α-Al2O3 in R-3c, P dopant on an Al site, charge +1, spin 1/2, about C3 symmetry, nucleus: O with 4 Al at 1.85 to 2.00 Å, 4.15 Å from the atom with the most spin, mean of 3 alike by DD-PBE0 on HSE06 geometries (remark: this charge is never the stable one) -> isotropic ¹⁷O hyperfine coupling a -3.69 MHz, axial ¹⁷O hyperfine coupling b (A∥ = a + 2b) -0.56 MHz, quadrupole coupling eQVzz/h of ¹⁷O 2.61 MHz, net spin on the atom (in its Voronoi cell) 0.003 electrons
rutile TiO2 supercell (16 formula units) containing 1 oxygen vacancy and 2 Al substituting for Ti, lowest arrangement found, (100) film at +1% biaxial strain, space group P1, the ideal rutile cell's axes, single domain at 0 K and fixed strain by PBEsol (remark: the same calculation in r2SCAN+rVV10 missed its lab check; the rutile cell can't hold a distortion that may lower it; the cell is polar, so this may be a frozen ferroelectric's response; r2SCAN+rVV10 missed a lab check of how strain shifts anatase's soft mode; undoped rutile TiO2 comes out much too soft) -> polarization induced by 1 MV/cm (normal to the film, in the softer sense) 8.26 μC/cm², energy density stored at 1 MV/cm (normal to the film, in the softer sense) 4.22 J/cm³
wurtzite AlN with In on 16.7% of the cation sites, with the dopants confined to every second basal plane, stress-free, Al40In8N48 cell by r2SCAN+rVV10 -> longitudinal sound speed along c at open circuit 9.67 km/s
HF-mediated Si–N bond breaking with H3O⁺ participation in the Si(NH2)F2-NHSiH3 cluster model of SiN_x in aqueous media, 3 further explicit waters, etchant at 1 mol/L, its parts already together, associative path by r2SCAN-D4/SMD//B3LYP-D4 (remark: this method missed its lab check) -> Gibbs energy of the reactant complex relative to the separated reactants (25 °C) 14.4 kJ/mol, Gibbs energy of the first transition state relative to the separated reactants (Si-O forms and H transfer, 25 °C) 24.3 kJ/mol, Gibbs energy of the first intermediate relative to the separated reactants (adduct, 25 °C) -23.1 kJ/mol, Gibbs energy of the second transition state relative to the separated reactants (3 H transfers, 25 °C) -23.6 kJ/mol, Gibbs energy of the second intermediate relative to the separated reactants (adduct, 25 °C) -26.8 kJ/mol, Gibbs energy of the third transition state relative to the separated reactants (H transfer, 25 °C) -28.0 kJ/mol
In + Ba system (two neutral atoms in free space), lowest electronic state found, spin-unrestricted by scalar-relativistic Hartree-Fock (remark: unlike r2SCAN's) -> net number of unpaired spins (0.6 Å apart) 3, net number of unpaired spins (0.7 Å apart) 3, net number of unpaired spins (0.9 Å apart) 3, net number of unpaired spins (1 Å apart) 3, net number of unpaired spins (2 Å apart) 3, net number of unpaired spins (2.2 Å apart) 3
reaction Al(CH3)* → Al* + CH3* on Al-terminated RuAl(100) by rev-vdW-DF2 -> Al-C distance in the transition state (breaking bond) 2.97 Å, magnitude of the transition state's imaginary frequency (rigid slab) 45 cm-1, net Bader charge on the adsorbate in the transition state -0.83 e, zero-point correction to the forward barrier -0.01 eV
[Co(H2O)6]3+ (solvent: water), octahedral, singlet by ωB97M-V/SMD//B3LYP-D4 with no outer waters -> lowest Wiberg bond order from Co to water 0.36, highest Wiberg bond order from Co to water 0.37
AlN(0001) with 75% of the surface Al atoms bearing NH2 and 25% bearing NH3, reaction Ru(acac)2(CO)2 → Ru(acac)2(CO)* + CO (Ru(acac)2(CO)2 = bis(acetylacetonato)dicarbonylruthenium), 1.00 nm² cell, gas at 10 Pa by transition-state theory on HSE06-D3(BJ)//r2SCAN+rVV10 (remark: r2SCAN+rVV10 missed its lab check on sticking probabilities; crowded by its periodic images; the polar slab has an unscreened field; with estimated vibrations) -> log10 of the net rate per site in s⁻¹, ignoring competing reactions (150 °C) -18.4, log10 of the net rate per site in s⁻¹, ignoring competing reactions (250 °C) -15.7, log10 of the net rate per site in s⁻¹, ignoring competing reactions (350 °C) -13.9, log10 of the net rate per site in s⁻¹, ignoring competing reactions (450 °C) -12.5